At the PBEsol+D4 level, ordered Zn$_{0.5}$Cd$_{0.5}$O(110) surface in P4/mmm (d$_{slab}$ = 4.6 Å) shows a workfunction of 4.71 eV.

According to PBE+D3, a two-dimensional (2D) nanosheet of β-MgCl$_2$ (thickness of 4 layers) has an EA of 2.37 eV.